triclinic W2Li2O7 (space group P-1, triclinic) was studied in r2SCAN, where its electron mass (at 5° from a) equals 5.5 m_e, its electron mass (at 20° from the normal to the ab plane) equals 7.8 m_e and its electron mass (at 20° from [1−1−1]) equals 27 m_e. Zn2BrCl3 (space group Pmm2) was studied in r2SCAN+rVV10, where its electron mass (along b) equals 0.34 m_e, its electron mass (along a) equals 0.37 m_e and its electron mass (along c) equals 0.40 m_e. triclinic Ag2VO6As (space group P-1, triclinic) was studied in r2SCAN, where its electron mass (at 7° from b) equals 1.2 m_e, its electron mass (at 16° from the normal to the ab plane) equals 7.1 m_e and its electron mass (at 15° from a) equals 19 m_e. monoclinic Zn3TeO6 (space group C2/c, monoclinic) was studied in r2SCAN, where its electron mass (along b) equals 0.26 m_e and its electron mass (across that direction) equals 0.27 m_e. C8H6AgN3O2 (space group P21/c) was studied in r2SCAN+rVV10, where its electron mass (along b) equals 1.9 m_e, its electron mass (at 16° from a) equals 5.1 m_e and its electron mass (at 16° from the normal to the ab plane) equals 38 m_e. Within r2SCAN+rVV10, monoclinic ScOI (space group C2/m, monoclinic) is found to have an electron mass (along c) of 0.90 m_e, an electron mass (along b) of 2.1 m_e and an electron mass (normal to the bc plane) of 45 m_e. SrZnNiF6 (space group P-31c) was studied in r2SCAN+U, where its electron mass (in the ab plane) equals 2.2 m_e and its electron mass (along c) equals 2.4 m_e. Within r2SCAN+rVV10, monoclinic RhGdCl6 (space group C2, monoclinic) is found to have an electron mass (at 6° from [101]) of 1.2 m_e, an electron mass (along b) of 5.0 m_e and an electron mass (at 5° from [10−1]) of 23 m_e. triclinic C14H12BNO8 (space group P-1, triclinic) was studied in r2SCAN+rVV10, where its electron mass (at 2° from a) equals 3.4 m_e and its electron mass (at 2° from the normal to the ac plane) equals 9.0 m_e. monoclinic IrPtLi4O6 (space group C2, monoclinic) was studied in r2SCAN, where its electron mass (along b) equals 30 m_e. monoclinic Pu2CuBa3O9 (space group C2/m, monoclinic) was studied in r2SCAN, where its electron mass (along b) equals 16 m_e. Within r2SCAN+U, BaMo(PO4)2 (space group C2/m) is found to have an electron mass (along a) of 4.2 m_e and an electron mass (along b) of 10 m_e. C2H8INS (space group P21/c) was studied in r2SCAN+rVV10, where its electron mass (at 21° from the normal to the bc plane) equals 0.42 m_e, its electron mass (along b) equals 1.7 m_e and its electron mass (at 14° from [10−1]) equals 2.1 m_e. Within r2SCAN+U+rVV10, trigonal VCuCs2Cl6 (space group P-3m1, trigonal) is found to have an electron mass (in the ab plane) of 4.3 m_e and an electron mass (along c) of 1.3 m_e. Within r2SCAN+rVV10, monoclinic Nb2PbTl2O7 (space group C2/m, monoclinic) is found to have an electron mass (along a) of 0.44 m_e and an electron mass (along b) of 0.55 m_e. orthorhombic CdCuCsF6 (space group Imma, orthorhombic) was studied in r2SCAN, where its electron mass (along a) equals 0.98 m_e, its electron mass (along c) equals 41 m_e and its electron mass (along b) equals 42 m_e.